compound; symmetry; case; theory; result
NiPd7Cu2Ag2; P1, No. 1; -; MACE-MPA-0 (machine-learned potential); E_f 0.00 eV atom⁻¹
YScRuAg; P4mm, No. 99; -; hybrid DFT (HSE06); computed energy band gap 0.00 eV
Ta5Te2; I4/mmm, No. 139; two-dimensional structure, 2 ML; rVV10; cleaving energy 0.59 J m⁻²
Au8Ag3In2(110) surface; Cmmm, No. 65; 14.0 Å thick film; SevenNet-0 (machine-learned potential); γ_surf 0.61 J m⁻²